Computed values

Calculations on Rb2Pt3Se4 (space group Fmmm) with DFT (PBE) yield a formation energy of -0.7 eV/atom.
With r2SCAN meta-GGA, we obtain for ordered Na0.5Li0.5OsO3 (space group Pc) a formation energy of -1.4 eV/atom.
Calculations on MnBO3 (space group C2/c) with r2SCAN+U yield a largest atom-resolved magnetic moment of 3.42 Bohr magnetons, a saturation magnetization of 1.02 T and an E(lowest non-FM order) − E(FM) of 8.8 meV per magnetic atom.
With r2SCAN meta-GGA, we obtain for Pd2ClF3 (space group P-1) a theoretical band gap of 0.9 eV.
Calculations on Ca2BeMoN4 (space group I-4) with r2SCAN+rVV10 yield a volumetric mass density of 3.91 g/cm³ and a cohesive energy E_c of 5.25 eV/atom.
With vdW-DF-cx, we obtain for HgF2 (space group P4/nmm) a volumetric mass density of 9.71 g/cm³ and a formation energy ΔE_cp relative to the most competing phases of 18 meV atom⁻¹.
Calculations on LiOsO2(OH)2 (space group Fdd2) with r2SCAN meta-GGA yield a formation energy of -1.3 eV/atom.
With PBE+U, we obtain for Li2MnF4 (space group C2/m) a magnetization M of 0.0 μ_B/atom.
Calculations on orthorhombic LISe with HSE06 hybrid DFT yield a magnetization M of 0.0 μ_B/atom.
Calculations on LuMnCoSi2 (space group I-4m2) with r2SCAN meta-GGA yield a bulk modulus B of 138 GPa.
Calculations on RbCrO2 (space group R-3m) with r2SCAN+U (remark: the magnetic order is undecided) yield a largest atom-resolved magnetic moment of 2.53 Bohr magnetons, a saturation magnetization of 0.67 T and an E(lowest non-FM order) − E(FM) of 0.0 meV per magnetic atom.
Calculations on Mg(SO3F)2·2H2O (space group P-1) with HSE06+D3 yield a magnetization M of 0.0 μ_B/atom.